Simulation summary

According to HSE06, Nb2 Si2 Ta1(100) surface (P4/mbm) (film thickness 10.0 Å) (remark: doubtful: it includes the strain energy of another functional's geometry) has a surface energy σ of 2.71 J/m^2. At the HSE06 level, Ge2 Ni2 Yb1(100) surface (I4/mmm) (film thickness 6.0 Å) (remark: doubtful: it includes the strain energy of another functional's geometry) shows a surface energy σ of 1.27 J/m^2. According to MACE-MPA-0 (machine-learned potential), Pd3 Pt4 Ru1 (I4/mmm) has a C44 of 101.5 GPa, an isotropic Poisson ratio (VRH) of 0.343, a longitudinal sound velocity v_l (polycrystalline) of 4.448 km s⁻¹, a polycrystalline transverse sound velocity of 2.174 km s⁻¹ and a Θ_D (elastic) of 293.3 K. At the r2SCAN level, Ag1 Ru2 Y4(10-11) surface (R-3m) (film thickness 8.2 Å) shows a surface energy σ of 1.10 J/m^2. At the HSE12s level, O3 Pd1 Ra2(001) surface (Immm) (film thickness 6.7 Å) (remark: doubtful: this k-mesh is coarse for a metal) shows an ionization potential of 3.15 eV. At the PBEsol level, a neutral interstitial Li atom (Li_{i}) in Ca1 Cu1 Sc1 Se3 (P2_1/m) (supercell of 24 atoms) shows a computed maximum gap around the Fermi energy of 0.389 eV and a computed HOMO-LUMO gap of 0.000 eV. At the DD-r²SCANH level, Ta substituting for Al (4-fold site) in Ca2Al2O5 (Ima2) (1 in 8) shows a computed HOMO-LUMO gap of 3.922 eV. At the r2SCAN level, Al1 La1 Zn1(110) surface (C2/m) (film thickness 11.8 Å) shows a computed energy gap of 0.00 eV. According to r2SCAN, Cu5 Sc6 Zn1 (Cmmm) has an average DOS within approximately ±0.4 eV of the Fermi level of 0.697 states/eV per atom. At the r2SCAN level, a substitutional Mg impurity at the Nb site (Mg_{Nb}) in cubic Laves phase NbCo2 (substituted fraction x = 1/8) shows a unit-cell parameter a of 6.776 Å, an average nearest-neighbor distance at the 16-coordinate dopant site of 2.831 Å and a relative change in volume per atom of 4.650 %. According to PBEsol+U, a substitutional Zn impurity at the Cu site (Zn_{Cu}) in Bi1 Cs4 Cu2 Sb1 (Amm2) (Zn doping level: 25%) (remark: doubtful: the moment doesn't fit the electron count, so bands are partly filled on this k-mesh) has a net spin magnetisation per cell of 0.844 μ_B and a maximum local spin moment of 0.071 μ_B. According to r2SCAN, P substituting for Se (site 2 of 5) in Cd7ZnSe5Te3 (Pm) (1 in 10) has a substitution energy of 2.06 eV.